PET-MAD (a learned potential) predicts that the B diffusion step at the model B Si(001)–SiO$_{2}$ boundary (pathway Si3+–Si3+–O, entry 68, r(Si–Si) = 2.26 Å, θ(Si–O–Si) = 167°) has an energy change ΔE of the diffusion jump of -2.37 eV and an activation energy for migration of 0.846 eV.
r2SCAN (VASP, relaxed) predicts that arsenic incorporated in the film on the silicon site surrounded by 7 titanium and 1 silicon atoms (site 5) in sample 4 of silicon contacted with amorphous Ti$_{0.50}$Si$_{0.50}$ has a segregation energy with respect to a bulk site of -0.981 eV, a ΔSBH for electrons of -0.0403 eV and a volume change on adding the dopant of 0.0253 Å3.
PET-OMATPES (a learned potential) predicts that a Σ11(113) grain boundary in Co with N in hole 1 and N in hole 2 has a grain boundary segregation energy per defect of -0.0572 eV, a grain boundary energy of 0.402 J/m2 and an excess volume per unit area of 0.766 Å.
OrbMol (a learned potential, on PBE0 structures) gives the insertion of Al(OH) into H3C-SiH3 an activation barrier for insertion of 185.10 kJ mol⁻¹, a reaction energy E$_{rxn}$ of -62.23 kJ mol⁻¹ and a singlet–triplet splitting of the attacking species of 97.76 kJ mol⁻¹.
PET-MAD (a learned potential, unrelaxed) gives wide sample 2 of the Si/amorphous Ti$_{0.50}$Si$_{0.50}$ junction with Si replaced by S at site 1 of the film (coordination shell of 2 Ti and 4 Si) a segregation energy with respect to a bulk site of -1.00 eV.
PET-MAD (a learned potential) predicts that S migration along the Si³⁺-O-Si³⁺ bridge at the Si(110)/SiO$_{2}$ interface (model C, site 24, Si-O-Si bond angle 141°) has an energy change ΔE of the diffusion jump of 0.428 eV and an activation energy for migration of 0.511 eV.
a tunnelling model on HSE06 (our DFT code, unrelaxed) gives wide model 7 of the a-Ti$_{0.50}$(Si,Ge)0.50/Si$_{0.5}$Ge$_{0.5}$ interface with Ga_Ge in plane 3 (site 5, first shell of 2 Ge and 2 Si) a log10(ρc [Ω·cm²]) of -9.27.
PET-MAD (a learned potential) gives the Ir Σ19(331) GB with Si substituting for Ir at the compressed site a grain boundary segregation energy per defect of -0.652 eV and an excess volume per unit area of 0.836 Å.
r2SCAN (VASP, relaxed) predicts that C replacing Ge in layer 1 at an amorphous Ti$_{0.33}$(Si,Ge)0.67 contact to Si$_{0.5}$Ge$_{0.5}$ (sample 2, site 4, nearest neighbours: 2 Ti, 2 Ge, 1 Si) has a segregation energy with respect to a bulk site of 0.854 eV, a ΔSBH for electrons of -0.118 eV and a volume change on adding the dopant of -18.5 Å3.
BEEF-vdW (Quantum ESPRESSO) predicts that O/Rh(111) (ε = -2%) has an adsorption energy of oxygen at a coverage of 1/4 ML of -1.70 eV, an E$_{ads}$(O) from 1/4 to 1/2 ML of -1.12 eV, a change in surface work function upon adsorption of 1/4 ML of 0.74 eV and an O–surface stretching frequency at 1/4 ML of 481 1/cm.
PET-MAD (a learned potential) gives O on Zr(0001) exposed to 10 L O$_{2}$ at 450 K a differential adsorption energy of atomic oxygen at the coverage reached of -6.46 eV and an E$_{ads}$,avg(O) of -6.86 eV.
PET-MAD (a learned potential, unrelaxed) gives P in a void of the film (site 3, with 5 Pt and 3 Si as neighbours) at a contact of amorphous Pt0.50Si0.50 on Si, sample 3 a segregation energy with respect to a bulk site of 2.84 eV.
LDA (CP2K, on a learned potential's structure) gives the Rh Σ11(113) grain boundary with S at interstitial site 1 a GB resistance-area product (RA) of 0.6065 fΩ m².
hybrid DFT (HSE06) predicts that As hopping along Si³⁺-O-Si⁴⁺ in amorphous SiO2 with an oxygen vacancy (across 1: Si-O-Si 115°) at -0.1% strain has a defect formation energy relative to the atom in c-Si of 2.47 eV, an energy change ΔE of the diffusion jump of 0.346 eV and an activation energy for migration of 1.28 eV.
CCSD(T) at the basis limit predicts that the reaction of HF and H2O with F2(HO)Si-OSiH3 has an E$_{act}$ of 0.139 eV and an energy change of the reaction of -0.088 eV.
PET-MAD (a learned potential) predicts that Si hopping along Si⁰-Si²⁺-O at a Si(110)/SiO2 interface, model D (entry 25: Si-Si 2.35 Å, Si-O-Si 134°) has a defect formation energy relative to the atom in c-Si of 2.56 eV and an energy change ΔE of the diffusion jump of 0.823 eV.